Simulation summary

According to r²SCAN+D3(BJ), a 2D form of ZrV2SnSe8 [No. 5] (2 layers) has a mean nearest-neighbour (NN) spacing of 2.495 Å, a geometric thickness (center to center of the outermost atoms) of 9.255 Å and a mean layer spacing of 6.074 Å.